DFT results

1. Y4Ni2InGe4 (C2/m): r2SCAN meta-GGA ħω_p (intraband, unscreened) 2.52 eV, lowest unscreened intraband plasma energy over electric-field directions 2.07 eV, lowest plasmon energy 15.09 eV, solar-weighted absorptance of an optically thick sample 49 %, luminous transmittance of a 10 nm thick film 24 %, spectral width of the hyperbolic regime 0.00 eV
2. AsBa2HgP (#36): r2SCAN+rVV10 energy above the ground-state hull 4 meV per atom, cohesive energy per atom 3.42 eV/atom, density ρ 6.19 g/cm^3, ΔE_f with SOC -1.070 eV/atom
3. Ba2InO5Y (#36): r2SCAN meta-GGA average QTAIM atomic volume of Ba 23.1 Å3, average QTAIM atomic volume of Y 12.8 Å3, average QTAIM atomic volume of In 13.6 Å3, average QTAIM atomic volume of O 15.4 Å3
4. SiTe3 (#62): r2SCAN+rVV10 plasma frequency 0.51 eV, v_F,rms 2.19 ×10⁵ m/s, resistivity–mean free path product (ρλ) 457 ×10⁻¹⁶ Ω m², lowest plasma frequency ω_p 0.38 eV, max. plasma freq. 0.59 eV, ρ × λ (best axis) 379 ×10⁻¹⁶ Ω m²